Simulation summary

At the ωB97M-V//ωB97X-D3(BJ) level, the Ge(SiH<sub>3</sub>) + H⁺ dissociation channel of the isolated, rearranged GeH(SiH<sub>3</sub>)⁺ ion (remark: not checked against measurements) shows a dissociation energy at 0 K of 8.41 eV.
At the r2SCAN+rVV10 level, antipolar orthorhombic (Pbca) Hf<sub>0.5</sub>Zr<sub>0.5</sub>O<sub>2</sub> with Sn on 6.25% of cation sites and uncompensated O vacancies on 3.12% of O sites (zero pressure, one Hf<sub>15</sub>Zr<sub>15</sub>Sn<sub>2</sub>O<sub>62</sub> SQS) shows a mean Bader charge of Sn of 1.45 e, a mean Bader charge of Hf of 2.72 e, a mean Bader charge of Zr of 2.68 e and a mean Bader charge of O of -1.35 e.
According to DFT (PBEsol), the bcc Mo Σ3(110) twist GB with B solute (solute coverage 1.19 atoms/nm²) (remark: the same calculation in r2SCAN missed its lab check) has a segregation energy from its most stable site in bulk Mo (negative if bound) (most stable site) of -1.24 eV.
At the r2SCAN+rVV10 level, the reaction Si-O + H2 → Si-H + H-O of one molecule with one Si-O bond in organosilicate glass (SiCOH) with 25% of its bridges as Si-CH<sub>2</sub>-Si (Si<sub>32</sub>C<sub>16</sub>O<sub>48</sub>H<sub>32</sub> model) (saddle-point configuration for one bond chosen for a low-lying TS, originally 1.63 Å long, with target Si attached to 3 O and 1 C and departing O to 2 Si at 138° relative to the bond) (remark: the glass is a bond-switching model) shows a Bader charge of the attacked Si of 3.07 e, a Bader charge of the leaving O of -1.53 e, a Bader charge of the molecule's attacking H of -0.60 e and a Bader charge of the transferred H of 0.55 e.